MnTeO3 (Pnma): calculated and measured properties

Curie-Weiss temperature. Calculations give -72 K with r²SCAN+U. Measurements give -130 K (orthorhombic high-pressure form, MnSeO3 type).

Néel temperature. Calculations give 47 K with r²SCAN+U. In the lab it is 61 K (orthorhombic high-pressure form, MnSeO3 type).